crystal; symmetry; system; theory; remark; result; lab value
CoFeMnV; F-43m; (110) slab, 4.0 Å film; DFT-r2SCAN; doubtful; specific surface energy 2.40 J/m²; -
Bi2U; P4/nmm; -; DFT-r2SCAN; not the ground state; "mean density of states in a window of roughly ±0.2 eV centred on EF 1.475 states/eV per atom; spin polarization near the Fermi level 61.45 %; largest local magnetic moment (spin contribution) 2.439 Bohr magnetons"; ordered moment = 2.1 μB (for U, 80 K)
SnBaS3; Pnma; (010) slab, 5.9 Å film; HSEsol; -; IP 6.27 eV; -
SnZnRh; F-43m; (110) slab, 6.4 Å film; HISS; -; calculated E_gap 0.00 eV; -
Cu5Pd; Cmmm; (100) slab, 5.5 Å film; DFT-r2SCAN; -; E_vac − EF 4.70 eV; -
LiIO3; P3; Cd substituting for Li, 1 in 6; WC; doubtful: it includes the strain energy of another functional's geometry; substitution energy E_sub 3.42 eV; -
HgCdAg2Rb2Se4; C222; -; DFT-HSE06; -; "density 5.962 g/cm3; mean nearest-neighbour (NN) spacing 2.934 Å; unit-cell edge length a 6.221 Å; b-axis length 14.62 Å; c lattice constant 6.222 Å; mean nearest-neighbour (NN) distance of mercury for a coordination number of 8 2.941 Å"; -
Al2WTi3C2; P3m1; -; MACE-MPA-0 (machine-learned potential); without LO-TO splitting; highest optical phonon frequency at Γ 597 1/cm; -